Relaxed structures from a DFT study of these cases:
- trichloro(cyclopentadienyl)hafnium adsorbed on a disordered RuO2 layer on Ru(0001), with 3.8 OH per nm² (a model of ruthenium's native oxide)
- the reaction HfCpCl3 → Hf(C5H5)Cl2* + Cl* (HfCpCl3 = trichloro(cyclopentadienyl)hafnium) on a disordered RuO2 layer on Ru(0001), with 3.8 OH per nm² (a model of ruthenium's native oxide)
- the reaction O-H* + HfCpCl3 → O-HfCl3* + CpH (HfCpCl3 = trichloro(cyclopentadienyl)hafnium) on a disordered RuO2 layer on Ru(0001), with 3.8 OH per nm² (a model of ruthenium's native oxide)
- the reaction O-H* + HfCpCl3 → O-Hf(C5H5)Cl2* + HCl (HfCpCl3 = trichloro(cyclopentadienyl)hafnium) on a disordered RuO2 layer on Ru(0001), with 3.8 OH per nm² (a model of ruthenium's native oxide)

They can include metastable forms and reference structures, such as a clean host or a free molecule. Learned potentials proposed many of the starting structures, and made any amorphous part.

A slab (C5Cl3H11HfO35Ru91, net moment 5.6 μB), relaxed in r2SCAN+rVV10 with the first 25 atoms held:
146
Lattice="13.485 0 0 -6.7425 11.6784 0 0 0 30" pbc="T T F"
Ru 1.348 0.779 6
Ru 4.045 0.779 6
Ru 6.742 0.779 6
Ru 9.439 0.779 6
Ru 12.136 0.779 6
Ru 0 3.114 6
Ru 2.697 3.114 6
Ru 5.394 3.114 6
Ru 8.091 3.114 6
Ru 10.788 3.114 6
Ru -1.349 5.45 6
Ru 1.348 5.45 6
Ru 4.045 5.45 6
Ru 6.742 5.45 6
Ru 9.439 5.45 6
Ru -2.697 7.786 6
Ru 0 7.786 6
Ru 2.697 7.786 6
Ru 5.394 7.786 6
Ru 8.091 7.786 6
Ru -4.046 10.121 6
Ru -1.349 10.121 6
Ru 1.348 10.121 6
Ru 4.045 10.121 6
Ru 6.742 10.121 6
Ru 5.383 1.56 8.03
Ru 1.336 3.9 8.026
Ru 4.037 3.901 8.038
Ru 9.432 3.88 8.016
Ru -2.681 6.225 8.022
Ru -0.018 6.243 8.033
Ru -4.043 8.544 8.042
Ru -1.348 8.566 8.046
Ru 1.357 8.572 8.045
Ru 6.745 8.556 8.016
Ru -5.375 10.919 8.032
Ru -2.702 10.891 8.036
Ru 0.008 1.541 8.067
Ru 8.097 1.549 8.065
Ru 10.78 1.546 8.071
Ru 2.667 1.562 8.071
Ru -1.36 3.897 8.057
Ru 6.745 3.88 8.061
Ru 2.731 6.237 8.054
Ru 5.41 6.208 8.077
Ru 8.074 6.236 8.055
Ru 4.073 8.588 8.07
Ru 0.004 10.89 8.068
Ru 2.71 10.886 8.098
Ru 5.391 10.915 8.062
Ru 9.437 5.419 10.037
Ru 1.347 5.529 10.031
Ru 6.825 10.251 10.046
Ru 6.681 0.753 10.108
Ru 4.032 0.869 10.107
Ru 5.391 3.085 10.108
Ru 8.094 3.054 10.118
Ru 10.741 3.093 10.058
Ru -0.035 3.188 10.075
Ru 2.597 3.165 10.124
Ru 6.774 5.358 10.147
Ru -2.692 7.735 10.088
Ru -0.011 7.797 10.113
Ru 2.774 7.792 10.109
Ru 8.165 7.778 10.13
Ru -3.987 10.064 10.101
Ru -1.306 10.128 10.147
Ru 1.307 0.832 10.232
Ru 9.431 0.845 10.197
Ru 12.164 0.813 10.165
Ru -1.301 5.444 10.172
Ru 4.102 5.457 10.165
Ru 5.431 7.692 10.152
Ru 1.248 10.02 10.186
Ru 4.259 10.056 10.274
O 2.614 10.783 11.388
O -0.619 4.286 11.768
O -2.769 9.871 11.817
O 8.861 2.187 11.948
O 6.561 0.581 12.026
O 3.999 1.327 11.983
O 9.493 5.11 11.953
O 1.22 6.087 12.001
O 2.231 3.482 12.087
O 5.701 7.407 12.07
O 8.435 7.647 12.141
O 2.967 7.982 12.07
O 11.892 1.127 12.183
Ru 6.838 8.948 12.227
O 5.112 9.975 12.168
O 1.309 1.043 12.268
Ru 4.102 3.295 12.319
O 6.86 4.844 12.274
O 4.162 5.313 12.397
Ru 6.54 11.389 12.361
Ru -3.907 11.522 12.351
Ru 6.843 2.467 12.468
Ru -3.016 8.026 12.627
Ru -2.155 5.502 12.711
Ru -0.258 7.511 12.66
Ru -0.843 10.428 12.745
Ru 1.72 9.422 12.774
O -5.393 10.275 12.908
Ru 0.855 4.541 13.137
O 10.984 3.682 13.327
Ru 8.242 5.861 13.265
Ru 2.685 6.465 13.268
Ru 5.769 6.049 13.465
O 5.306 2.758 13.601
O -1.444 8.693 13.561
Ru 12.049 2.088 13.812
Ru 9.298 2.778 13.78
O -0.539 5.837 13.763
O -3.399 6.531 13.823
O 1.281 7.836 13.832
O 0.651 10.592 13.818
O -2.447 11.261 13.85
O 0.106 3.007 14.031
H 4.564 0.477 14.116
H 7.72 0.753 14.142
O 7.635 1.728 14.229
O 8.421 4.275 14.33
O 12.816 0.243 14.355
O 4.266 7.024 14.423
O 7.174 6.987 14.395
O 2.358 4.817 14.487
Cl 3.382 9.986 14.521
H 5.304 11.381 14.605
H 5.597 3.838 14.766
O 10.53 1.899 14.883
O 5.742 4.759 15.099
H 2.132 5.042 15.406
H 6.585 9.372 15.442
H 5.003 4.983 15.714
Hf 3.839 7.986 16.166
C 6.05 9.121 16.346
H 6.755 7.057 16.764
H 4.831 10.951 16.763
Cl 1.671 8.465 16.974
C 5.131 9.952 17.04
Cl 3.552 5.681 17.086
C 6.15 7.903 17.053
C 5.296 7.985 18.183
C 4.672 9.251 18.176
H 5.135 7.205 18.908
H 3.941 9.604 18.885

A slab (H6O35Ru91, net moment 0.6 μB), relaxed in r2SCAN+rVV10 with the first 25 atoms held:
132
Lattice="13.485 0 0 -6.7425 11.6784 0 0 0 30" pbc="T T F"
Ru 1.348 0.779 6
Ru 4.045 0.779 6
Ru 6.742 0.779 6
Ru 9.439 0.779 6
Ru 12.136 0.779 6
Ru 0 3.114 6
Ru 2.697 3.114 6
Ru 5.394 3.114 6
Ru 8.091 3.114 6
Ru 10.788 3.114 6
Ru -1.349 5.45 6
Ru 1.348 5.45 6
Ru 4.045 5.45 6
Ru 6.742 5.45 6
Ru 9.439 5.45 6
Ru -2.697 7.786 6
Ru 0 7.786 6
Ru 2.697 7.786 6
Ru 5.394 7.786 6
Ru 8.091 7.786 6
Ru -4.046 10.121 6
Ru -1.349 10.121 6
Ru 1.348 10.121 6
Ru 4.045 10.121 6
Ru 6.742 10.121 6
Ru 5.384 1.562 8.03
Ru 1.339 3.908 8.026
Ru 4.037 3.902 8.038
Ru 9.431 3.881 8.016
Ru -2.678 6.225 8.025
Ru -0.013 6.244 8.048
Ru 2.724 6.228 8.049
Ru -4.041 8.545 8.042
Ru 1.351 8.569 8.028
Ru 6.748 8.555 8.018
Ru -5.374 10.918 8.04
Ru -2.701 10.888 8.04
Ru 0.007 1.533 8.062
Ru 10.778 1.547 8.07
Ru 2.665 1.561 8.071
Ru 8.096 1.55 8.066
Ru -1.36 3.9 8.051
Ru 6.743 3.881 8.063
Ru 5.409 6.208 8.074
Ru 8.075 6.237 8.055
Ru -1.34 8.567 8.055
Ru 4.076 8.591 8.065
Ru -0.003 10.892 8.061
Ru 2.713 10.889 8.101
Ru 5.388 10.913 8.066
Ru 9.434 5.42 10.038
Ru 6.678 0.758 10.108
Ru 4.029 0.878 10.11
Ru 5.384 3.087 10.108
Ru 8.097 3.059 10.116
Ru 10.743 3.099 10.055
Ru -0.033 3.179 10.058
Ru 2.592 3.159 10.12
Ru 6.775 5.366 10.146
Ru 1.36 5.532 10.06
Ru -2.681 7.74 10.091
Ru 5.438 7.7 10.14
Ru 0.01 7.796 10.136
Ru 2.761 7.797 10.075
Ru 8.17 7.781 10.133
Ru 1.249 10.03 10.147
Ru -4 10.07 10.102
Ru 6.816 10.249 10.056
Ru 1.304 0.831 10.234
Ru 12.16 0.805 10.166
Ru 9.426 0.856 10.197
Ru -1.293 5.435 10.185
Ru 4.097 5.462 10.159
Ru -1.304 10.118 10.165
Ru 4.253 10.056 10.28
O 2.598 10.792 11.382
O -0.654 4.175 11.742
O -2.69 9.934 11.819
O 6.539 0.622 12.038
O 3.992 1.343 11.989
O 8.832 2.204 11.96
O 9.479 5.111 11.953
O 2.986 8.076 12.019
O 2.208 3.439 12.106
O 1.329 5.99 12.067
O 5.711 7.407 12.056
O 8.442 7.676 12.146
O 11.867 1.109 12.191
Ru 6.831 8.955 12.249
O 5.085 9.978 12.226
O 1.282 1.044 12.268
Ru 4.084 3.299 12.333
O 6.868 4.85 12.287
Ru -3.917 11.531 12.337
O 4.148 5.337 12.375
Ru 6.524 11.382 12.371
Ru 6.821 2.522 12.479
Ru -2.99 8.074 12.612
Ru -2.179 5.47 12.693
Ru -0.144 7.409 12.653
Ru 1.68 9.441 12.681
Ru -0.803 10.511 12.787
O -5.389 10.285 12.897
Ru 0.78 4.392 13.125
Ru 8.25 5.883 13.269
Ru 2.826 6.615 13.312
O 10.967 3.671 13.354
Ru 5.782 6.072 13.463
O -1.36 8.678 13.451
O 5.288 2.816 13.636
O -0.529 5.767 13.731
Ru 12.02 2.052 13.831
Ru 9.261 2.796 13.784
O -3.365 6.563 13.79
O 0.743 10.614 13.824
O 1.367 7.886 13.854
O -2.461 11.265 13.874
H 7.687 0.789 14.125
H 4.517 0.478 14.177
O 7.591 1.76 14.237
O 0.041 2.994 14.172
O 12.842 0.245 14.379
O 8.417 4.306 14.359
O 4.284 6.988 14.37
O 7.176 7.011 14.399
O 2.247 4.995 14.49
H 5.556 3.879 14.769
H 5.417 11.359 14.766
O 10.469 1.859 14.86
O 5.701 4.798 15.133
H 1.797 5.307 15.287
H 4.892 5.057 15.597
